DFT results

| crystal | case | theory | remark | Si 2p chemical shift due to initial-state effects, relative to the same atom in the defect-free system [eV] | final-state (screening) contribution to the Si 2p binding energy shift relative to the same atom in the defect-free structure [eV] |
|---|---|---|---|---|---|
| nitrogen-containing SiO2 on the ±(0001) surfaces of 4H-SiC | Si atom (bonded to 4 C at 1.86 to 1.95 Å; 2.5 Å from the defect's centre; 0.7 Å into the 4H-SiC from the interface at the Si face (0001) of 4H-SiC) at interstitial H (charge 0; spin moment 1 μB; 1.1 Å into the amorphous SiO2 from the interface at the Si face (0001) of 4H-SiC) in a stack | PBEsol ΔSCF on HSE06 geometries | atoms' shifts narrowly missed their lab check; one small model of the interface; the frozen core made Si's shifts 12% too large in test molecules | -0.13 | 0.06 |